DFT results

Calculations on Cu2GeS2Se (Imm2) with r2SCAN yield a wavelength (dip in reflectance) of 540 nm and a reflectance (dip in reflectance) of 27 %. Calculations on TiVC2 (P63/mmc) with r2SCAN yield a wavelength (dip in reflectance) of 420 nm and a reflectance (dip in reflectance) of 43 %. Calculations on AsLa4S3 (Pm-3m) with r2SCAN+rVV10 yield a wavelength (dip in reflectance) of 610 nm and a reflectance (dip in reflectance) of 11 %. With r2SCAN, we obtain for Ca4N8Ta3Ti (R-3m) a wavelength (dip in reflectance) of 690 nm and a reflectance (dip in reflectance) of 13 %. Calculations on Ca3Ga4Y (P4/mmm) with r2SCAN yield a wavelength (dip in reflectance) of 670 nm and a reflectance (dip in reflectance) of 56 %. With r2SCAN, we obtain for AlCu3 (Pmmn) a wavelength (dip in reflectance) of 420 nm and a reflectance (dip in reflectance) of 31 %. Calculations on Ga4Ir2RhSr (R-3m) with r2SCAN yield a wavelength (dip in reflectance) of 430 nm and a reflectance (dip in reflectance) of 42 %. Calculations on GeTiTm (P4/nmm) with r2SCAN yield a wavelength (dip in reflectance) of 690 nm and a reflectance (dip in reflectance) of 41 %. With r2SCAN, we obtain for Pt5TaTi2 (Ibam) a wavelength (dip in reflectance) of 530 nm and a reflectance (dip in reflectance) of 51 %. With r2SCAN, we obtain for CaCuIn3 (I4mm) a wavelength (dip in reflectance) of 540 nm and a reflectance (dip in reflectance) of 59 %. With r2SCAN+rVV10, we obtain for Ag2Br7Cs2K (I4/mmm) a wavelength (dip in reflectance) of 460 nm and a reflectance (dip in reflectance) of 2 %. Calculations on calcium dodecaboride (Fm-3m) with r2SCAN yield a wavelength (dip in reflectance) of 470 nm and a reflectance (dip in reflectance) of 34 %. Calculations on MgScZn17 (R3m) with r2SCAN yield a wavelength (dip in reflectance) of 670 nm and a reflectance (dip in reflectance) of 63 %. With r2SCAN, we obtain for Ca4RhAg (P4/mmm) a wavelength (dip in reflectance) of 480 nm and a reflectance (dip in reflectance) of 53 %. With r2SCAN, we obtain for AsCu2 (P4/nmm) a wavelength (dip in reflectance) of 570 nm and a reflectance (dip in reflectance) of 24 %. Calculations on Tl2GaF8 (C2/m) with r2SCAN yield a wavelength (dip in reflectance) of 560 nm and a reflectance (dip in reflectance) of 2 %.